| compound | case | method | remark | principal ¹⁷⁷Hf hyperfine value (smallest in size) [MHz] | principal ¹⁷⁷Hf hyperfine value (middle in size) [MHz] | principal ¹⁷⁷Hf hyperfine value (largest in size) [MHz] |
|---|---|---|---|---|---|---|
| ferroelectric orthorhombic HfO₂ | Si incorporated on the Hf sublattice paired with Ti incorporated on the Hf sublattice, charge -3, spin 3/2, about C1 symmetry, nucleus: Hf with 7 O at 2.09 to 2.19 Å, 3.91 Å from the atom with the most spin | hybrid DFT (HSE06) | hardly checked against measurements for such a metal; a state with opposed spins is lower; the ground state is unsure; the electron may be partly the host's own; the isotropic part lacks core polarization | 3.38 | 3.66 | 4.08 |